Computed values

When the (11-20) rhombohedral AsCuGeSe surface (R3m) (7.9 Å film) is calculated with r2SCAN+SOC (remark: doubtful: it includes the strain energy of another functional's geometry), the surface energy γ is 0.5 J/m². When trigonal AsAuHLa (P3m1) is calculated with PBEsol+D3(BJ) (remark: doubtful: it includes the strain energy of another functional's geometry), the E_form is -0.9 eV/atom. When Ge substituting for Si in Al5Si (P31m) (1 in 12) is calculated with optB88-vdW, the near-Fermi-level density of states (DOS, window half-width ≈ 0.4 eV) is 0.432 states/eV per atom. When the (110) tetragonal Mg2NbPd3 surface (P4/mmm) (4.1 Å film) is calculated with DFT-LDA, the work function Φ is 4.4 eV. When the (110) tetragonal Ru5Sc4W surface (P4/mmm) (8.9 Å film) is calculated with HISS, the near-Fermi-level density of states (DOS, window half-width ≈ 0.2 eV) is 0.437 states/eV per atom. When orthorhombic Fe4GaV2W (Pmmm) is calculated with r2SCAN meta-GGA (remark: doubtful), the E_form is 0.0 eV/atom. When monoclinic Ba2Br2CN2 (C2/m) is calculated with DFT-LDA (remark: doubtful), the m_h* (harmonic average over directions) is 1.701 m₀. We ran r2SCAN meta-GGA on neutral tantalum on the aluminum site (Ta_Al) in orthorhombic AlIr2SbTa2 (Fdd2) (24-atom cell, from the pure elements) and found that its E_f is 3.3 eV. When the (100) monoclinic Pd2Pt2Sn surface (C2/m) (9.4 Å film) is calculated with r2SCAN+SOC, the work function Φ is 4.8 eV. We ran BEEF-vdW on phosphorus on the carbon site (P_C) in rhombohedral CMgTi2 (R3m) (1 in 7) (remark: doubtful: it includes the strain energy of another functional's geometry) and found that its ΔE_sub is 0.4 eV. When neutral copper on the magnesium site (Cu_Mg) in tetragonal Cu3La2MgZn4 (P-4m2) (40-atom cell) is calculated with GGA-PBEsol, the near-Fermi-level density of states (DOS, window half-width ≈ 0.4 eV) is 0.684 states/eV per atom. When lithium azide (LiN3) is calculated with HSE06 hybrid DFT, the computed bandgap energy is 5.1 eV.